Calculated properties

Crystal & Case & Theory & Remark & Largest free energy barrier at 25 °C measured from the reactants or any preceding minimum [kJ/mol] & log10 of the reaction rate per bond in 1/s from the Eyring equation at 25 °C with 1 M etchant \\
\hline
aqueous-phase scission of the germanium–oxygen bond in Ge(OH)3-OGe(OH)3 (a molecular model for GeO2) by H3PO4 & 4 further explicit waters, etchant at 1 mol/L, associative path & r2SCAN-D4/SMD//B3LYP-D4 & this method missed its lab check & 25.8 & 8.3 \\